First-principles data

* α-cristobalite SiO2(101) with a single-silanol density of 4.9 nm⁻², band of the Si-O stretch of OH bonded to Si (3 modes per cell) at the reacting site after the step Si-O-H* + HfCl4 → Si-O-HfCl3* + HCl (earlier: SiCl4 binds at O-H and loses Cl as HCl, then H2O replaces the grafted group's Cl with OH, releasing HCl (three times)), 1.6 nm² per periodic cell: PBEsol (remark: not checked against measurements; the product may have lower forms) integrated IR absorption intensity per cell, polarised along the surface normal 190 km/mol
* otherwise H-covered Si(110), band of the Si-H stretch of SiH bonded to three Si (one mode per cell) beside the reacting site before the step SiH2Cl2(g) → SiHCl2* + H* (at two bonded surface atoms (bare Ge and bare Ge)), 1.3 nm² cell: PBEsol (remark: not checked against measurements; rough, from few k-points) absolute IR intensity A per cell (E ∥ surface, both directions summed) 48 km/mol
* amorphous InGaZnO4 with 6.9 OH per nm², band of the antisymmetric C-H stretch of CH3 bonded to N (the lower in wavenumber of 2 such; 2 modes per cell) at the reacting site before the step O-H* + O-SiMe2(NMe2)* → (O)2SiMe2* + HNMe2 (earlier: SiMe2(NMe2)2 binds at O-H and loses NMe2 as HNMe2), 1.2 nm² cell: PBEsol (remark: not checked against measurements; one small patch, and a learned potential made the glass) integrated IR absorption intensity per cell, polarised along the surface normal 11 km/mol
* hydroxylated α-Al2O3(0001) slab bearing 15.3 bridging OH per square nanometer of surface, band of the symmetric C-H stretch of CH3 bonded to C (one mode per cell) at the reacting site after the step O-SiMe3* + ZnEt2 → O-ZnEt* + SiMe3Et (earlier: SiMe3(NMe2) binds at O-H and loses NMe2 as HNMe2), 1.4 nm² per periodic cell: PBEsol (remark: not checked against measurements; another conformer than in r2SCAN+rVV10; the product may have lower forms; rough, from few k-points) absolute IR intensity A per cell (E ∥ surface, both directions summed) 70 km/mol
* pristine Mo(110), band of the rock of CH3 bonded to Al and Mo (mixed with the rock of CH3 bonded to Al; the lower in wavenumber of 2 such; one mode per cell) at the reacting site after the step AlMe3 → AlMe2* + Me*, 1.1 nm² per periodic cell: rev-vdW-DF2 (remark: not checked against measurements; the product may have lower forms) integrated IR absorption intensity per cell, polarised along the surface normal 0.1 km/mol
* hydroxylated monoclinic HfO2(-111), with 2.3 terminal OH and 2.3 bridging OH per nm², band of the skeletal bend at Hf bonded to six O (mixed with the In-O stretch of O bonded to two Hf and In; symmetric Hf-O stretch of O bonded to two Hf and In; one mode per cell) at the reacting site after the step O-H* + InMe3 → O-InMe2* + CH4, 1.3 nm² cell: r²SCAN+rVV10 (remark: not checked against measurements; noisy force constants; the product may have lower forms) integrated IR absorption intensity per cell, polarised along the surface normal 140 km/mol
* β-Si3N4(0001) with 6.0 NH2 and 6.0 NH per nm², band of the antisymmetric deformation of CH3 bonded to O (4 modes per cell) at the reacting site after the step N-H* + Si(nPr)(OMe)3 → N-Si(nPr)(OMe)2* + MeOH, 1.5 nm² cell: PBEsol (remark: not checked against measurements; the product may have lower forms; rough, from few k-points) absolute IR intensity A per cell (E ∥ surface, both directions summed) 29 km/mol
* AlN(10-10) passivated with one OH group on every outermost Al and one H atom on every outermost N, band of the Al-O stretch of OH bonded to Al (mixed with the bend of OH bonded to Al; motion of the slab's own bonds; 4 modes per cell) at the reacting site before the step O-H* + MoO2Cl2 → O-MoO2Cl* + HCl, 0.9 nm² per periodic cell: PBEsol (remark: not checked against measurements; rough, from few k-points) absolute IR intensity A per cell (E ∥ surface, both directions summed) 280 km/mol
* bare Al(111), band of the symmetric Mo-C stretch of C bonded to Mo and O (one mode per cell) at the reacting site after the step Mo(CO)6 → Mo(CO)5* + CO*, 1.1 nm² cell: r²SCAN+rVV10 (remark: not checked against measurements; the product may have lower forms) integrated IR absorption intensity per cell, polarised along the surface normal 6.6 km/mol
* pristine Ge(100) in the p(2×2) asymmetric-dimer structure, band of the skeletal bend at N bonded to two C, Ge and Hf (mixed with the Ge-N stretch of N bonded to two C, Ge and Hf; skeletal bend at Hf bonded to two Ge and three N; one mode per cell) at the reacting site after the step Hf(NMe2)4 → Hf(NMe2)3* + NMe2*, 1.3 nm² per periodic cell: PBEsol (remark: not checked against measurements; another conformer than in r2SCAN+rVV10; the product may have lower forms; rough, from few k-points) absolute IR intensity A per cell (E ∥ surface, both directions summed) 30 km/mol
* pristine Ir(111), band of the rock of CH3 bonded to C (mixed with the wag of CH2 bonded to C and Zn; the 2nd highest in wavenumber of 3 such; one mode per cell) at the reacting site after the step ZnEt2 → ZnEt* + Et*, 1.0 nm² per periodic cell: rev-vdW-DF2 (remark: not checked against measurements; the product may have lower forms) integrated IR absorption intensity per cell, polarised along the surface normal 50 km/mol
* Ru(0001) with 0.25 ML of O in hcp hollows, (2×2), band of the C-H stretch of CH bonded to two C and Ru (8 modes per cell) at the reacting site after the step RuCp2 → C10H9Ru* + H* (RuCp2 dissociates at a C-H bond of a ring), 1.0 nm² per periodic cell: rev-vdW-DF2 (remark: not checked against measurements; the product may have lower forms) integrated IR absorption intensity per cell, polarised along the surface normal 5.4 km/mol